Calculated properties

## nickel monoaluminide [Pm-3m, cubic], interstitial B atom, lowest-energy site, B coordinated by 2 Ni and 4 Al
r2SCAN results
shortest B-Ni distance: 1.79 Å
shortest B-Al distance: 2.13 Å
distance of B from the nearest ideal Ni site: 1.43 Å